BEEF-vdW run on tetragonal MgCuAgSiSe4 in I-4 finished: volume = 25 Å³/atom
DFT (r2SCAN) run on tetragonal La2ZnO2 in I4/mmm finished: volume = 22 Å³/atom